Computed values

We ran DFT-r2SCAN on a random alloy of Mg$_{0.492}$Ca$_{0.508}$S in Fm$\bar{3}$m, cubic and found that its V/N is 20.4 Å3/atom.

When rhombohedral ordered BaZr$_{0.25}$Ti$_{0.75}$O$_{3}$ in R$\bar{3}$m, rhombohedral is calculated with DFT-r2SCAN, the V/N is 14.1 Å3/atom.